DFT results

With HSE06, we obtain for LaZrNbO6 (P-31c) (lattice parameters set to LaTiNbO6 values) a θ_D^el of 444.3 K.